Simulation summary

## F-precovered Mo(110) (10.7 F per nm²) with adsorbed MoF, lateral cell area: 1.12 nm²
rev-vdW-DF2 results
remark: the layer rearranges into a higher form than its reference, and a lower one may exist; the layer has a lower arrangement that the search missed
shortest bond from adsorbate Mo to surface Mo: 2.43 angstrom
internal Mo-F bond length of the adsorbate: 1.89 angstrom

## MoH2 adsorbed on Mo/N-terminated β-Mo2N(001)
rev-vdW-DF2 results
shortest bond from adsorbate Mo to surface Mo: 2.29 angstrom
shortest interfacial H–Mo bond, adsorbate H to surface Mo: 1.88 angstrom
internal Mo-H bond length of the adsorbate: 1.91 angstrom